Formula  Space group  Theory  Formation energy per atom [eV atom⁻¹]
CoNiVSi3  I212121, #24  r2SCAN meta-GGA  -0.4
Ga5AlP6  P3m1, #156  DFT-LDA  -0.4